Calculated properties

crystal  symmetry  case  functional  remark  formation energy [eV]
Ta2PtAl3  R-3m  neutral Pt vacancy, 24-atom cell, from the pure elements  HSE06  doubtful: it includes the strain energy of another functional's geometry  3.49